When Ca3SnSe4 (space group P4/mmm) is calculated with optB86b-vdW, the theoretical density is 4.40 g/cm3 and the energy above the convex hull of competing phases is 11 meV/atom.

When Ni5O8 (space group R-3m) is calculated with r2SCAN+U, the theoretical density is 5.25 g/cm3 and the energy above the convex hull of competing phases is 59 meV/atom.